DFT results

We ran RPBE//rev-vdW-DF2 on RhO(acac) on Rh(211) (acac: acetylacetonate) (remark: the same calculation in rev-vdW-DF2 missed its lab check) and found that its formation energy ΔEf with respect to solid rhodium and gaseous CH4, H2O and H2 is 6.80 eV.
When Ru(C2H5)(CO)2 on Ru(10-11) is calculated with RPBE//rev-vdW-DF2 (remark: the same calculation in rev-vdW-DF2 missed its lab check; some starts fell apart, so it may be short-lived), the formation energy ΔEf with respect to solid ruthenium and gaseous CH4, H2O and H2 is 4.57 eV.
We ran HISS on H_i close to the Si(001)–Al2O3 boundary (0.2 Å into the Si from interface 2, the lower (001) face of Si against Al2O3, bonded to 1 O at charge +1, bonded to 1 Si at charge -1, Fermi level at the VBM of Si, against H2 molecules) (remark: one site in one model; not checked against measurements) and found that its formation energy, charge state 0 is 1.19 eV and its formation energy, charge state -1 is 1.40 eV.
When Sc(C2H5)Br2 adsorbed on the Al/Sc-terminated Al3Sc(111) surface is calculated with optB88-vdW//rev-vdW-DF2 (remark: the same calculation in rev-vdW-DF2 missed its lab check), the formation energy ΔEf with respect to solid scandium and gaseous HBr, CH4 and H2 is -4.48 eV.
We ran HISS on a-InGaZnO4 with interstitial Cl (where at net charge -1 it sits as a chloride ion forming 2.57 Å, 2.81 Å and 2.93 Å Cl–In bonds, electron chemical potential at the CBM, referred to (1/2)Cl2) (remark: a learned potential made the glass; not checked against measurements; one site in one model; includes a lasting rearrangement of the glass) and found that its formation energy of the defect in the -1 charge state is -1.68 eV.
When Y on Hf's site near the interface of monoclinic HfO2(001) on amorphous SiO2 (0.9 Å into the monoclinic HfO2 from interface 2, at a site bonded to 7 O, Fermi level at the VBM of monoclinic HfO2, against hcp Y and hcp Hf) is calculated with HISS (remark: one site in one model; a hybrid's energy for a metal is a doubtful reference; not checked against measurements), the formation energy, charge state +1 is 0.41 eV, the formation energy, charge state 0 is 2.49 eV and the formation energy, charge state -1 is 4.52 eV.
When C-site Si near the boundary between SiO2 and polar-face 4H-SiC (5.8 Å into the 4H-SiC from interface 2, the C face, (000-1), of 4H-SiC against SiO2, at a site bonded to 4 Si, Fermi level at the VBM of 4H-SiC, against Si and graphite) is calculated with DFT (r2SCAN) (remark: one site in one model; not checked against measurements), the formation energy, charge state +2 is 4.50 eV, the formation energy, charge state +1 is 4.20 eV and the formation energy, charge state 0 is 4.31 eV.
When fluorine incorporated in place of oxygen in an amorphous oxide of In, Ga and Zn in the atomic ratio 2:1:2 (mean over sites, Fermi level at the conduction band minimum, against ½F2 and ½O2) is calculated with DD-PBE0 (remark: a learned potential made the glass; not checked against measurements; some sites trap no further electrons; some of its traps are shallow in r2SCAN, and may ionise in a larger cell), the formation energy of the defect in the -1 charge state is 0.48 eV.
When N-doped amorphous Ga-Zn-O (one N_O, Ga:Zn = 1:2) (Fermi level at the conduction band edge, reference states ½N2 and ½O2, oxygen site with original nearest neighbors Ga (1.82 Å) and Zn (1.92, 1.99 Å)) is calculated with DD-PBE0 (remark: a learned potential made the glass; not checked against measurements, and a related check on crystals missed; a single hole may be bound too weakly; one site in one model), the formation energy of the defect in the 0 charge state is 4.46 eV.
When Cl on O's site in amorphous In-Ga-Zn oxide (In:Ga:Zn = 2:3:1) (mean over sites, Fermi level at the conduction band minimum, against ½Cl2 and ½O2) is calculated with hybrid DFT (HSE06) (remark: a learned potential made the glass; not checked against measurements), the formation energy of the defect in the +1 charge state is 2.19 eV.
When CCHCHC on Mo(321) is calculated with r2SCAN+rVV10//rev-vdW-DF2 (remark: the same calculation in rev-vdW-DF2 missed its lab check), the E_f (vs. CH4(g), H2(g)) is 3.35 eV.
When IrO(hfac) adsorbed on Ir(211) (hfac: hexafluoroacetylacetonate) is calculated with optB88-vdW//rev-vdW-DF2 (remark: the same calculation in rev-vdW-DF2 missed its lab check), the formation energy relative to Ir(s), H2O(g), CH4(g), HF(g) and H2(g) is 8.24 eV.
We ran DFT (r2SCAN) on a Si vacancy near the interface of SiO2 on Si(001) under 1.5% biaxial compression (2.1 Å inside the Si as measured from interface 1, site with 4 bonds to Si, EF = 0 (VBM of Si), relative to elemental Si) (remark: one site in one model; not checked against measurements) and found that its formation energy, charge state +1 is 1.93 eV, its formation energy, charge state 0 is 2.10 eV, its formation energy, charge state -1 is 2.36 eV and its formation energy, charge state -2 is 3.08 eV.
We ran DD-PBE0 on N-doped amorphous Ga-Zn-O (one N_O, Ga:Zn = 1:5) (Fermi level at the conduction band edge, reference states ½N2 and ½O2, oxygen site with original nearest neighbors Ga (1.84 Å) and Zn (1.96, 2.06, 2.15 Å)) (remark: a learned potential made the glass; not checked against measurements, and a related check on crystals missed; a single hole may be bound too weakly; one site in one model) and found that its formation energy of the defect in the 0 charge state is 4.72 eV.
When SiI2N(CH3)2 adsorbed on the Si-terminated NbSi2(10-12) surface is calculated with rev-vdW-DF2 (remark: this method missed its lab check; some starts fell apart, so it may be short-lived), the formation energy referenced to gas-phase CH4, NH3, SiH4, HI and H2 is -1.79 eV.
We ran DD-PBE0 on a-In-Ga-O (In:Ga = 1:5) containing an O_i defect (at a site where it rests at charge 0 as a peroxide ion, with O bonded to Ga at 1.95 Å, Ga at 1.98 Å, and O bonded to Ga at 1.92 Å, In at 2.58 Å, Fermi level at the conduction band minimum, against ½O2) (remark: a learned potential made the glass; not checked against measurements, and a related check on crystals missed; one site in one model) and found that its formation energy of the defect in the 0 charge state is 1.18 eV and its formation energy of the defect in the -2 charge state is -2.94 eV.
We ran RPBE//rev-vdW-DF2 on H/MoSi2(112) (tetragonal, Si termination, Cl precoverage 3.2 nm⁻²) (1.24 nm² of surface per periodic cell) (remark: the same calculation in rev-vdW-DF2 missed its lab check on clean surfaces) and found that its H2(g)-referenced formation energy is -0.21 eV and its ΔE_ads relative to the clean surface (positive = weaker adsorption) is 0.26 eV.
We ran hybrid DFT (HSE06) on an O vacancy near the interface of amorphous HfO2 on amorphous InGaZn4O7 (3.1 Å into the amorphous HfO2 from interface 2, at a site bonded to 3 Hf + 1 Zn, Fermi level at the VBM of amorphous InGaZn4O7, against O2 molecules) (remark: one site in one model; not checked against measurements) and found that its formation energy, charge state +1 is 2.01 eV and its formation energy, charge state 0 is 5.62 eV.
We ran RPBE//rev-vdW-DF2 on CH3N(C)CHC adsorbed on Ni(111) (remark: the same calculation in rev-vdW-DF2 missed its lab check) and found that its reaction energy to form it from the gases CH4, NH3 and H2 is 6.41 eV.
When RhCl adsorbed on Al/Rh-terminated RhAl(110) is calculated with r2SCAN+rVV10//rev-vdW-DF2 (remark: the same calculation in rev-vdW-DF2 missed its lab check), the ΔEf (vs. Rh(s), HCl(g), H2(g)) is -0.25 eV.
When an interstitial N2 molecule in amorphous In-Ga oxide (In:Ga = 1:1) (at a site beside a void where it rests at charge 0 as an N2 molecule, with N bonded to no metal, and N bonded to no metal, Fermi level at the conduction band minimum, against N2 gas) is calculated with HISS (remark: a learned potential made the glass; not checked against measurements; without dispersion; one site in one model), the formation energy of the defect in the 0 charge state is 1.93 eV.
When BBB adsorbed on Al/Ir-terminated IrAl(110) is calculated with rev-vdW-DF2 (remark: this method missed its lab check), the E_f (vs. BH3(g), H2(g)) is -2.42 eV.
We ran RPBE//rev-vdW-DF2 on ZrCp adsorbed on Si-terminated ZrSi2(021) (axes c < a < b) (remark: the same calculation in rev-vdW-DF2 missed its lab check) and found that its ΔEf (vs. Zr(s), CH4(g), H2(g)) is 3.96 eV.
We ran r2SCAN+rVV10//rev-vdW-DF2 on Hf(N(CH3)2)(NH2)/HfN(100) (Hf/N-terminated) (remark: the same calculation in rev-vdW-DF2 missed its lab check; the program warned about an electronic state) and found that its formation energy ΔEf with respect to solid hafnium and gaseous CH4, NH3 and H2 is -0.68 eV.
We ran r2SCAN+rVV10//rev-vdW-DF2 on CF on Cu(111) (remark: the same calculation in rev-vdW-DF2 missed its lab check) and found that its reaction energy to form it from the gases CH4, HF and H2 is 3.12 eV.
When SiCl2CH3/t-WSi2(112) (Si-terminated) is calculated with r2SCAN+rVV10//rev-vdW-DF2 (remark: the same calculation in rev-vdW-DF2 missed its lab check; some starts fell apart, so it may be short-lived), the formation energy referenced to gas-phase CH4, SiH4, HCl and H2 is -2.75 eV.
We ran RPBE//rev-vdW-DF2 on Al(CH3CH(CH3)O)Cl adsorbed on Al-terminated γ-TiAl(110) (remark: the same calculation in rev-vdW-DF2 missed its lab check) and found that its formation energy relative to Al(s), CH4(g), H2O(g), HCl(g) and H2(g) is -0.22 eV.
When an interstitial O2 molecule in amorphous In-Ga oxide (In:Ga = 2:1) (at a site beside a void where it rests at charge 0 as a triplet O2 molecule, with O bonded to In at 2.46 Å, and O bonded to no metal, Fermi level at the conduction band minimum, against O2 gas) is calculated with HISS (remark: a learned potential made the glass; not checked against measurements, and a related check on crystals missed; without dispersion; one site in one model), the formation energy of the defect in the 0 charge state is 2.47 eV, the formation energy of the defect in the -1 charge state is 0.38 eV and the formation energy of the defect in the -2 charge state is -0.95 eV.
We ran optB88-vdW//rev-vdW-DF2 on CHCHCHCHCHO on Co(0001) (remark: the same calculation in rev-vdW-DF2 missed its lab check) and found that its reaction energy to form it from the gases CH4, H2O and H2 is 4.95 eV.
When interstitial F in amorphous In-Ga-Zn oxide (In:Ga:Zn = 1:2:1) (mean over 4 sites with 2 Ga around the defect's anion, Fermi level at the conduction band minimum, against ½F2) is calculated with hybrid DFT (HSE06) (remark: a learned potential made the glass; not checked against measurements), the formation energy of the defect in the -1 charge state is -3.49 eV.
We ran DFT (r2SCAN) on fluorine incorporated in place of oxygen in an amorphous oxide of In, Ga and Zn in the atomic ratio 2:2:1 (in place of an O atom that had three In neighbors at 2.05, 2.13 and 2.16 Å, Fermi level at the bottom of the conduction band, with 1/2 F2 and 1/2 O2 as references) (remark: a learned potential made the glass; not checked against measurements; one site in one model) and found that its formation energy of the defect in the +1 charge state is -1.06 eV and its formation energy of the defect in the -1 charge state is -0.08 eV.
We ran optB88-vdW//rev-vdW-DF2 on SiN(CH3)2 adsorbed on Si-terminated IrSi(011) (axes b < a < c) (remark: the same calculation in rev-vdW-DF2 missed its lab check) and found that its formation energy referenced to gas-phase CH4, NH3, SiH4 and H2 is -0.04 eV.